DFT results

According to HSE06 hybrid DFT, O6Tl2W [P321, No. 150] has a computed band gap of 2.51 eV. At the r2SCAN meta-GGA level, K5Cu10Mg2Sb4Se2F7 [I4/mmm] shows a volume of 16.4 Å³/atom.